| compound | space group | system | method | density [g/cm³] | cohesive energy [eV/atom] | states at Fermi level [per eV per atom] |
|---|---|---|---|---|---|---|
| La$_2$In | P6$_3$/mmc | spin polarization neglected | r2SCAN | 6.62 | 3.90 | 1.299 |